DFT results

We ran DFT (PBEsol) on Mg2Au3AgHg3 (Cm, #8) and found that its mean atomic volume is 18 Å³/atom. When Br substituting for Se (4-fold site) in BaScCuSe3 (Cmcm) (1 in 18) is calculated with rev-vdW-DF2 (remark: doubtful: it includes the strain energy of another functional's geometry), the substitution energy is 0.5 eV. When Hf2ZrZnP (Cmc2_1, #36) is calculated with DFT (PBEsol), the mean atomic volume is 19 Å³/atom. When Nb4Mo3Cr (P4/mmm, #123) is calculated with PBEsol+DMFT, the max. long-lived d moment (PM state) is 0.368 μB and the largest instantaneous d-electron local moment is 2.031 μB.